Computed values

According to r2SCAN, GaCoMn₄N₂ (P-6m2, #187) has a resistivity times mean free path along worst axis of 41.0 ×10⁻¹⁶ Ω m².

At the r2SCAN level, Y₅Si₂B₈ (P4/mbm, #127) shows a resistivity times mean free path along worst axis of 32.0 ×10⁻¹⁶ Ω m².

According to r2SCAN, Sc₅Y₃ (Pmm2, #25) has a resistivity times mean free path along worst axis of 39.5 ×10⁻¹⁶ Ω m² and a spin polarisation of current of -6 %.

According to r2SCAN, Y2Mg (P4/mmm) has a resistivity times mean free path along worst axis of 85.3 ×10⁻¹⁶ Ω m² and a spin polarisation of current of -1 %.

According to r2SCAN, Au₂Pd₆Sc (P4₂/mnm, #136) has a resistivity times mean free path along worst axis of 19.4 ×10⁻¹⁶ Ω m².

According to r2SCAN, AlCuTa (Amm2, #38) has a resistivity times mean free path along worst axis of 37.0 ×10⁻¹⁶ Ω m².

According to r2SCAN, AlAuSc₂ (Amm2, #38) has a resistivity times mean free path along worst axis of 29.1 ×10⁻¹⁶ Ω m² and a spin polarisation of current of -9 %.

According to r2SCAN, RuFeSrAs₂ (I-4m2, #119) has a resistivity times mean free path along worst axis of 85.7 ×10⁻¹⁶ Ω m².

At the r2SCAN level, BaSrGa3 (Cmcm) shows a resistivity times mean free path along worst axis of 144 ×10⁻¹⁶ Ω m².

At the r2SCAN level, CaLaAu2Zn2 (P-3m1) shows a resistivity times mean free path along worst axis of 19.4 ×10⁻¹⁶ Ω m².

According to r2SCAN, GaNi₂Mg₂ (Immm, #71) has a resistivity times mean free path along worst axis of 15.6 ×10⁻¹⁶ Ω m².

At the r2SCAN level, Hf5ZrIn6 (Immm) shows a resistivity times mean free path along worst axis of 16.8 ×10⁻¹⁶ Ω m².

According to r2SCAN, Sn₄Ag₃PdLa₂ (P-4m2, #115) has a resistivity times mean free path along worst axis of 29.2 ×10⁻¹⁶ Ω m².

At the r2SCAN level, Ir₄Rh₃Fe (C2/m, #12) shows a resistivity times mean free path along worst axis of 13.2 ×10⁻¹⁶ Ω m².

At the r2SCAN level, Ga₂AuY (Cmcm, #63) shows a resistivity times mean free path along worst axis of 24.5 ×10⁻¹⁶ Ω m².

According to r2SCAN, Sn₂In₂La₅ (Cmce, #64) has a resistivity times mean free path along worst axis of 47.7 ×10⁻¹⁶ Ω m² and a spin polarisation of current of 11 %.

According to r2SCAN, LaPd3Ge2 (C2/m) has a resistivity times mean free path along worst axis of 32.2 ×10⁻¹⁶ Ω m².

At the r2SCAN level, Pd3Au3In (R-3m) shows a resistivity times mean free path along worst axis of 24.5 ×10⁻¹⁶ Ω m².

At the r2SCAN level, GaIn₈ (I4/mmm, #139) shows a resistivity times mean free path along worst axis of 9.02 ×10⁻¹⁶ Ω m².

At the r2SCAN level, TiCoAl (Pnma) shows a resistivity times mean free path along worst axis of 28.1 ×10⁻¹⁶ Ω m².

At the r2SCAN level, Ta₃SnSe₆ (P6₃/mcm, #193) shows a resistivity times mean free path along worst axis of 335 ×10⁻¹⁶ Ω m².

According to r2SCAN, Sc8CAs3S3 (R-3m) has a resistivity times mean free path along worst axis of 25.6 ×10⁻¹⁶ Ω m².

At the r2SCAN level, ScNiIr (Imma) shows a resistivity times mean free path along worst axis of 12.2 ×10⁻¹⁶ Ω m².

According to r2SCAN, Mn₂CoTe₄ (C2/m, #12) has a resistivity times mean free path along worst axis of 26.0 ×10⁻¹⁶ Ω m² and a spin polarisation of current of 90 %.

At the r2SCAN level, 4H-Cu (P63/mmc) shows a resistivity times mean free path along worst axis of 6.88 ×10⁻¹⁶ Ω m².

According to r2SCAN+rVV10, LaAg2Bi2 (Cmcm) has a resistivity times mean free path along worst axis of 89.2 ×10⁻¹⁶ Ω m².

According to r2SCAN, CaPdSn2 (P21/m) has a resistivity times mean free path along worst axis of 30.4 ×10⁻¹⁶ Ω m².

At the r2SCAN level, Sc2CoZnC (P4/mmm) shows a resistivity times mean free path along worst axis of 20.2 ×10⁻¹⁶ Ω m².

According to r2SCAN, Al₃PdSc₆ (P2₁/m, #11) has a resistivity times mean free path along worst axis of 47.7 ×10⁻¹⁶ Ω m² and a spin polarisation of current of -1 %.

According to r2SCAN, Ir₃ZrLa₂Ge₄ (P-4m2, #115) has a resistivity times mean free path along worst axis of 25.8 ×10⁻¹⁶ Ω m².

According to r2SCAN, BaTl4 (C2/m) has a resistivity times mean free path along worst axis of 37.2 ×10⁻¹⁶ Ω m².

At the r2SCAN level, Ga₂Mg₂Ca (I4/mmm, #139) shows a resistivity times mean free path along worst axis of 16.1 ×10⁻¹⁶ Ω m².